First-principles data

Compound	Symmetry	Case	Theory	DOS within ~0.4 eV of EF [states/eV per atom]
In₂AgBa₂	C2/m, #12	Mg_In (3-fold site), substitution level 1/12	HISS	0.454